Calculated properties

| Formula | Space group | System | Method | Remark | Result |
|---|---|---|---|---|---|
| monoclinic ZrO2 | P21/c | Co migration by the interstitial mechanism, path: the lowest for long-range travel along one line, charge +2 | DFT-r2SCAN | a change of spin could lower the barrier; a rival form or path lies close; not checked against measurements | migration volume (positive if pressure raises the barrier) 5.6 Å³ |
| gallium monophosphide | - | interstitial Au (Au_{i}) diffusion, path: the lowest for long-range travel, charge -1 | DFT-HSE06 | a rival form or path lies close; not checked against measurements | migration volume (positive if pressure raises the barrier) -2.1 Å³; slope of the migration barrier with tensile biaxial strain in the (001) plane (minimum over orientations) -16 meV/%; slope of the migration barrier with tensile biaxial strain in the (001) plane (maximum over orientations) 65 meV/%; slope of the migration barrier with tensile strain under uniaxial stress along [110] (minimum over orientations) -43 meV/%; slope of the migration barrier with tensile strain under uniaxial stress along [110] (maximum over orientations) 79 meV/% |
| zinc monoxide | - | interstitial Pt (Pt_{i}) diffusion, path: the lowest for long-range travel within one plane, charge +1 | DFT-PBEsol | a rival form or path lies close; not checked against measurements | migration volume (positive if pressure raises the barrier) -0.6 Å³ |
| carbon | Fd-3m | interstitial Ru (Ru_{i}) diffusion, path: the lowest for long-range travel, charge 0 | DFT-PBEsol | a change of spin could lower the barrier; a rival form or path lies close; the same calculation in r2SCAN missed its lab check | migration volume (positive if pressure raises the barrier) 0.8 Å³; slope of the migration barrier with tensile biaxial strain in the (001) plane (minimum over orientations) -342 meV/%; slope of the migration barrier with tensile biaxial strain in the (001) plane (maximum over orientations) 174 meV/%; slope of the migration barrier with tensile strain under uniaxial stress along [110] (minimum over orientations) -201 meV/%; slope of the migration barrier with tensile strain under uniaxial stress along [110] (maximum over orientations) 164 meV/% |
| bromellite (beryllium monoxide) | - | interstitial Cr (Cr_{i}) diffusion, path: the lowest for long-range travel within one plane, charge +3 | DFT-r2SCAN | a rival form or path lies close; not checked against measurements | migration volume (positive if pressure raises the barrier) -0.6 Å³ |
| rhombohedral perovskite lanthanum aluminium oxide | - | interstitial Ar (Ar_{i}) diffusion, path: the lowest for long-range travel, charge 0 | DFT-r2SCAN | rough, as the host's stress is far from linear; a rival form or path lies close; not checked against measurements | migration volume (positive if pressure raises the barrier) 3.8 Å³; slope of the migration barrier with tensile biaxial strain in the (001) plane -127 meV/%; slope of the migration barrier with tensile strain under uniaxial stress along [100] (minimum over orientations) -205 meV/%; slope of the migration barrier with tensile strain under uniaxial stress along [100] (maximum over orientations) 125 meV/% |
| zinc-blende InP | F-43m | Cr migration by the interstitial mechanism, path: the lowest for long-range travel, charge +1 | DFT-PBEsol | the same calculation in r2SCAN missed its lab check | migration volume (positive if pressure raises the barrier) -0.5 Å³; slope of the migration barrier with tensile biaxial strain in the (001) plane (minimum over orientations) -4 meV/%; slope of the migration barrier with tensile biaxial strain in the (001) plane (maximum over orientations) 14 meV/%; slope of the migration barrier with tensile strain under uniaxial stress along [110] (minimum over orientations) -4 meV/%; slope of the migration barrier with tensile strain under uniaxial stress along [110] (maximum over orientations) 18 meV/% |
| Ni | Fm-3m | W migration by the vacancy mechanism, path: the lowest for long-range travel, on Ni's site, paired with a vacancy of Ni | RPBE | this method missed its lab check | migration volume (positive if pressure raises the barrier) -0.6 Å³; slope of the migration barrier with tensile biaxial strain in the (111) plane (minimum over orientations) -6 meV/%; slope of the migration barrier with tensile biaxial strain in the (111) plane (maximum over orientations) 24 meV/%; slope of the migration barrier with tensile strain under uniaxial stress along [100] (minimum over orientations) -77 meV/%; slope of the migration barrier with tensile strain under uniaxial stress along [100] (maximum over orientations) 42 meV/% |
| Cu2O | Pn-3m | Pd migration by the interstitial mechanism, path: the lowest for long-range travel, charge 0 | DFT-PBEsol | a rival form or path lies close; not checked against measurements | migration volume (positive if pressure raises the barrier) 0.2 Å³; slope of the migration barrier with tensile biaxial strain in the (001) plane (minimum over orientations) -61 meV/%; slope of the migration barrier with tensile biaxial strain in the (001) plane (maximum over orientations) 31 meV/%; slope of the migration barrier with tensile strain under uniaxial stress along [110] (minimum over orientations) -75 meV/%; slope of the migration barrier with tensile strain under uniaxial stress along [110] (maximum over orientations) 58 meV/% |
| hafnium(IV) silicate | I4_1/amd | interstitial Zr (Zr_{i}) diffusion, path: the lowest for long-range travel along one line, charge +4 | DFT-HSE06 | a rival form or path lies close; not checked against measurements | migration volume (positive if pressure raises the barrier) 2.1 Å³; slope of the migration barrier with tensile biaxial strain in the (001) plane -331 meV/%; slope of the migration barrier with tensile strain under uniaxial stress along [100] -157 meV/% |
| α-cobalt metal | - | diffusion of the W_{Co}-Va_{Co} complex, path: the lowest for long-range travel | RPBE | this method missed its lab check | migration volume (positive if pressure raises the barrier) 1.4 Å³; slope of the migration barrier with tensile biaxial strain in the (001) plane -25 meV/%; slope of the migration barrier with tensile strain under uniaxial stress along [100] (minimum over orientations) -38 meV/%; slope of the migration barrier with tensile strain under uniaxial stress along [100] (maximum over orientations) 49 meV/% |
| rock-salt ZrN | Fm-3m | Ag migration by the vacancy mechanism, path: the lowest for long-range travel, on Zr's site, paired with a vacancy of Zr | DFT-r2SCAN | a rival form or path lies close; not checked against measurements | migration volume (positive if pressure raises the barrier) 6.8 Å³; slope of the migration barrier with tensile biaxial strain in the (001) plane (minimum over orientations) -191 meV/%; slope of the migration barrier with tensile biaxial strain in the (001) plane (maximum over orientations) -164 meV/%; slope of the migration barrier with tensile strain under uniaxial stress along [100] (minimum over orientations) -82 meV/%; slope of the migration barrier with tensile strain under uniaxial stress along [100] (maximum over orientations) -59 meV/% |
| Nb | Im-3m | Sn migration by the vacancy mechanism, path: the lowest for long-range travel, on Nb's site, paired with a vacancy of Nb | DFT-r2SCAN | a rival form or path lies close; an unconfirmed saddle; the same calculation in PBEsol missed its lab check | migration volume (positive if pressure raises the barrier) 0.5 Å³; slope of the migration barrier with tensile biaxial strain in the (110) plane (minimum over orientations) -77 meV/%; slope of the migration barrier with tensile biaxial strain in the (110) plane (maximum over orientations) 52 meV/%; slope of the migration barrier with tensile strain under uniaxial stress along [100] (minimum over orientations) -23 meV/%; slope of the migration barrier with tensile strain under uniaxial stress along [100] (maximum over orientations) 9 meV/% |
| cubic scandium sesquioxide | Ia-3 | diffusion of the Fe_{Sc}-Va_{Sc} complex, path: the lowest for long-range travel, charge -3 | DFT-PBEsol | a rival form or path lies close; not checked against measurements | migration volume (positive if pressure raises the barrier) -1.6 Å³ |
| magnesium monoxide | - | interstitial Ni (Ni_{i}) diffusion, path: the lowest for long-range travel, charge +2 | DFT-PBEsol | a rival form or path lies close; not checked against measurements | migration volume (positive if pressure raises the barrier) 0.4 Å³ |
| rutile GeO2 | P42/mnm | Cl migration by the vacancy mechanism, path: the lowest for long-range travel, on O's site, paired with a vacancy of O, charge +3 | DFT-HSE06 | the pair may not be bound; a rival form or path lies close; not checked against measurements | migration volume (positive if pressure raises the barrier) 2.0 Å³; slope of the migration barrier with tensile biaxial strain in the (001) plane -27 meV/%; slope of the migration barrier with tensile strain under uniaxial stress along [100] (minimum over orientations) -43 meV/%; slope of the migration barrier with tensile strain under uniaxial stress along [100] (maximum over orientations) 28 meV/% |
| α-Al2O3 | R-3c | Ta migration by the interstitial mechanism, path: the lowest for long-range travel along one line, charge +2 | DFT-HSE06 | a rival form or path lies close; not checked against measurements | migration volume (positive if pressure raises the barrier) 1.9 Å³ |
| gold | - | diffusion of the Zn_{Au}-Va_{Au} complex, path: the lowest for long-range travel | RPBE | a rival form or path lies close; the same calculation in PBEsol missed its lab check | migration volume (positive if pressure raises the barrier) 2.6 Å³; slope of the migration barrier with tensile biaxial strain in the (111) plane (minimum over orientations) -23 meV/%; slope of the migration barrier with tensile biaxial strain in the (111) plane (maximum over orientations) 5 meV/%; slope of the migration barrier with tensile strain under uniaxial stress along [100] (minimum over orientations) -30 meV/%; slope of the migration barrier with tensile strain under uniaxial stress along [100] (maximum over orientations) 13 meV/% |
| bixbyite yttrium sesquioxide | - | interstitial Pt (Pt_{i}) diffusion, path: the lowest for long-range travel, charge +2 | DFT-HSE06 | a rival form or path lies close; not checked against measurements | migration volume (positive if pressure raises the barrier) -3.8 Å³; slope of the migration barrier with tensile biaxial strain in the (001) plane (minimum over orientations) -126 meV/%; slope of the migration barrier with tensile biaxial strain in the (001) plane (maximum over orientations) 171 meV/%; slope of the migration barrier with tensile strain under uniaxial stress along [110] (minimum over orientations) -132 meV/%; slope of the migration barrier with tensile strain under uniaxial stress along [110] (maximum over orientations) 136 meV/% |
| c-boron nitride | - | interstitial Si (Si_{i}) diffusion, path: the lowest for long-range travel, charge +2 | DFT-PBEsol | a rival form or path lies close; not checked against measurements | migration volume (positive if pressure raises the barrier) -1.6 Å³; slope of the migration barrier with tensile biaxial strain in the (001) plane (minimum over orientations) 19 meV/%; slope of the migration barrier with tensile biaxial strain in the (001) plane (maximum over orientations) 137 meV/%; slope of the migration barrier with tensile strain under uniaxial stress along [110] (minimum over orientations) -92 meV/%; slope of the migration barrier with tensile strain under uniaxial stress along [110] (maximum over orientations) 165 meV/% |